Computed values

TaNb3P4 (space group C2/m) was studied in PBEsol, where its density of states within about 0.2 eV of the Fermi energy equals 0.712 states/eV per atom. Within PBEsol, La₂CoGeO₆ (space group P4/mmm) is found to have a density of states within about 0.2 eV of the Fermi energy of 0.270 states/eV per atom, a degree of spin polarisation around E_F of -69.62 % and a maximum site-projected spin moment of 1.327 μB. Within PBEsol, MoVTe₂Se₂ (space group P3m1) (+1.5% (0001) biaxial strain) is found to have a density of states within about 0.2 eV of the Fermi energy of 0.294 states/eV per atom, a degree of spin polarisation around E_F of -42.07 % and a maximum site-projected spin moment of 0.711 μB. HfSnS₄ (hafnium tin sulfide) (space group P4̄m2) was studied in PBEsol (remark: doubtful), where its density of states within about 0.2 eV of the Fermi energy equals 0.104 states/eV per atom. Within rev-vdW-DF2, BiCrS2Br2 (space group Pmm2) (+1.2% uniaxial strain along [010]) is found to have a density of states within about 0.2 eV of the Fermi energy of 0.255 states/eV per atom, a degree of spin polarisation around E_F of 99.88 %, a maximum site-projected spin moment of 2.993 μB, a strain energy E_s of 0.584 meV/atom and a tension-positive uniaxial stress of 0.736 GPa. CaAgGaSb2 (space group P3m1) (+0.5% biaxial strain in the (10-10) plane) was studied in PBEsol, where its density of states within about 0.2 eV of the Fermi energy equals 0.287 states/eV per atom, its strain energy E_s equals 0.143 meV/atom and its avg. in-plane stress (+ = tension) equals 0.237 GPa. CSi₃ (space group P4̄m2) was studied in PBE, where its density of states within about 0.2 eV of the Fermi energy equals 0.089 states/eV per atom. HfTiN (hafnium titanium nitride) (space group Cmmm) was studied in PBEsol, where its density of states within about 0.2 eV of the Fermi energy equals 0.450 states/eV per atom.